PBEsol run on TiN: the TiN(001) surface with 1 N, 1 O and 2 H added, structure 8fda52 finished: energy from the start = -0.43 eV
PBE run on CrB-type ScGa finished: magnetic moment = 0.0 μB per atom